Computed values

the gas-phase dissociation BH2(NEt2) → BH2 + NEt2 was studied in r2SCAN-D4//ωB97X-D3(BJ) (remark: not checked against measurements), where its bond dissociation energy D_0 equals 5.25 eV.
the reaction Rh(PF3)(g) → Rh(g) + PF3(g) was studied in CCSD(T)//ωB97X-D3(BJ) (remark: not checked against measurements; a ground state's spin is unsure; an atom's spin-orbit lowering may be too small), where its bond dissociation energy D_0 equals 2.24 eV.
the gas-phase dissociation AlMe2(OSiH3) → AlMe2 + SiH3O was studied in ωB97M-V//ωB97X-D3(BJ) (remark: not checked against measurements), where its bond dissociation energy D_0 equals 5.95 eV.
the gas-phase dissociation Ru(CO)3(NMe3) → Ru(CO)3 + NMe3 was studied in r2SCAN-D4//ωB97X-D3(BJ) (remark: not checked against measurements), where its bond dissociation energy D_0 equals 1.65 eV.
the gas-phase dissociation c-C4H2F6 → C4H2F5 (SMILES F[C]1CC(F)(F)C1(F)F) + F (parent molecule: 1,1,2,2,3,3-hexafluorocyclobutane) was studied in r2SCAN-D4//ωB97X-D3(BJ) (remark: not checked against measurements), where its bond dissociation energy D_0 equals 4.89 eV.
Within CCSD(T)//ωB97X-D3(BJ), the gas-phase dissociation SeMeCl → SeCl + CH3 (remark: not checked against measurements) is found to have a bond dissociation energy D_0 of 2.59 eV.
Within B2GP-PLYP-D3(BJ)//ωB97X-D3(BJ), the gas-phase dissociation SiCl2Br2 → SiCl2Br + Br (remark: not checked against measurements) is found to have a bond dissociation energy D_0 of 3.81 eV.
Within ωB97M-V//ωB97X-D3(BJ), the gas-phase dissociation tfac → CH3C(O)CHCCF3 + O (parent molecule: the neutral radical of the trifluoroacetylacetonato ligand) (remark: not checked against measurements) is found to have a bond dissociation energy D_0 of 5.52 eV.
Within r2SCAN-D4//ωB97X-D3(BJ), Cl atom loss from gaseous SiHF2Cl to form SiHF2 (remark: not checked against measurements) is found to have a bond dissociation energy D_0 of 4.91 eV.
Within PBE0-D3(BJ)//ωB97X-D3(BJ), the gas-phase dissociation Hf(EtCp)(NMe2)2 → Hf(EtCp)(NMe2) + NMe2 (remark: not checked against measurements) is found to have a bond dissociation energy D_0 of 3.93 eV.
Within PBE0-D3(BJ)//ωB97X-D3(BJ), the gas-phase dissociation Re(OH) → Re + OH (remark: not checked against measurements; includes a large, rough spin-orbit shift) is found to have a bond dissociation energy D_0 of 3.60 eV.
Within CCSD(T)//ωB97X-D3(BJ), the gas-phase dissociation NiCl2(NH3) → NiCl2 + NH3 (remark: not checked against measurements) is found to have a bond dissociation energy D_0 of 1.23 eV.